Computed values

## low-density amorphous InGaZnO4 (5.24 g/cm³), O atom (bonded to 2 In and 2 Zn at 1.99 to 2.16 Å), defect-free, quenched sample 2
r2SCAN with semicore states results
remark: such values missed their lab check; a learned potential made the glass
C_Q(¹⁷O): -2.62 MHz

## alpha-quartz silica (space group P3221, no. 154), C_{i} defect, in its lowest form at each charge
DFT-HSE06 results
remark: not checked against measurements
rate of change of the formation energy with equibiaxial tensile strain in (001), charge -2, Fermi level at the top of the valence band: -46 meV/%
rate of change of the formation energy with uniaxial-stress tensile strain along [100], q = -2, Fermi energy at the valence band edge, lowest value over orientations: -65 meV/%
upper limit over orientations of the formation energy vs. tensile strain slope, uniaxial stress along [100], charge -2, Fermi energy at the valence band edge: 7 meV/%

## pristine ruthenium (0001) substrate, C atom (in C5H7CuO2; bonded to H and 2 C, and to Ru of the surface) of the adsorbed product of the step Cu(acac)2 → Cu(acac)* + acac*, coverage 0.99 per nm²
r2SCAN on r2SCAN+rVV10 geometries results
remark: the product may have lower forms
ground-state q_Bader(C): -0.15 e
Bader charge on core-ionised C, counting the hole's positive charge: -1.22 e
adsorbate Bader electron gain in the core-hole state (overstates charge transfer): 0.80

## a regular Si-O bond near the interface of SiO2 on the polar faces of 4H-SiC, 0.1 Å into the amorphous SiO2 from interface 1, the Si face, (0001), of 4H-SiC against SiO2, total charge 0, reaction: Si-O + H2 → Si-H + H-O
DFT-r2SCAN results
remark: one path at one site in one model; the reactants have a lower arrangement; not checked against measurements
formation energy of the initial state from the neutral site and gas-phase H2: 1.25 eV

## pristine (110) facet of Mo, ordered monolayer of the phosphonic acid C6H7O3P (R-PO(OH)2 → RPO3* + H2, R = phenyl)
BEEF-vdW on rev-vdW-DF2 geometries results
remark: this kind of calculation missed its lab check
molecular areal density of lowest energy per molecule (candidates 3.58, 4.09 and 4.77): 3.58 molecules/nm²

## W(110) with 0.9×10¹⁴ F/cm² on its terrace, etch step *WO2F + *F → WO2F2(g) (the W is an adatom, and takes F from the terrace), 1.13 nm² cell
RPBE//r2SCAN+rVV10 results
remark: not checked against measurements
energy of reaction with the products at infinite separation: 2.49 eV
E_rxn to the adsorbed product state: 0.63 eV
ΔE_des of the gaseous product: 1.86 eV
energy of reaction forming the adsorbed product, lowest-energy structure found: 0.24 eV
E_des of the product from its lowest-energy adsorbed state found: 2.25 eV

## silicon nitride (Si3N4) (space group P63/m, no. 176), β-Si3N4-type structure, in tension along [2-1-13], other stresses relaxed
DFT-r2SCAN results
lowest phonon frequency (of the zone-centre optical modes, negative if imaginary, at 19.2% tensile strain): 4.87 THz

## B4 zinc oxide, Mg_{Zn}–V_{Zn} pair, charge -1, spin 1/2, about Cs symmetry, nucleus: Zn with 4 O at 1.93 to 2.00 Å, 2.0 Å from the atom with the most spin, mean of 2 alike
DD-PBE0 on HSE06 geometries results
⁶⁷Zn electric quadrupole coupling e²qQ/h: 17.7 MHz
Voronoi spin population of the atom: 0.005 electrons

## the product complex of the gas-phase ligand exchange AlF3 + Al(CH3)3 → Al(CH3)F2 + Al(CH3)2F, singlet
ωB97X-D3(BJ) results
Al–F separation for the bond that undergoes scission in the reaction: 1.81 Å
Mayer bond order of the reaction's scissile Al–F bond: 0.61
Al–C separation for the bond that undergoes scission in the reaction: 4.15 Å
Mayer bond order of the reaction's scissile Al–C bond: 0.00
Al-C bond distance (bond that forms during the reaction): 1.92 Å
Mayer bond order for the aluminum–carbon bond established in the course of the reaction: 1.15

## pristine (111) facet of Ag, ordered monolayer of the thiol C12H26S (R-SH → RS* + ½ H2, R = dodecyl), 5.56 molecules per nm², 2 per cell
r2SCAN+rVV10 on rev-vdW-DF2 geometries results
remark: not checked against measurements
bare-surface work function Φ_0: 4.53 eV

## hydroxyl-covered monoclinic HfO2(001) with a bridging OH density of 7.6 × 10¹⁴ cm⁻², surface O atom (bonded to 2 Hf, and to Si of the adsorbate; accepting an H bond from O; 0.1 Å below the adsorbate-free surface's top heavy atom) beside reacted SiMe3Cl (split into C3H9Si (on O) and Cl (on Hf)), coverage 0.95 per nm²
PBEsol ΔSCF on r2SCAN+rVV10 geometries results
remark: its lab check passed, but had no case like this; other products may be lower
O 1s binding energy (referenced to the vacuum level of the adsorbate-free surface, calibrated to one measured line): 536.26 eV
O 1s binding energy shift relative to the substrate peak: 0.85 eV

## AlMeCl2 adsorbed on Si(100)-(2×1), with one Cl on each dimer atom, coverage 0.85 per nm², intact
r2SCAN+rVV10 results
remark: at best metastable, as a reacted form is lower in r2SCAN+rVV10
sum of the net atomic Bader charges over the adsorbate: 0.01 e
shift in the local vacuum level above the surface upon adsorption: 0.38 eV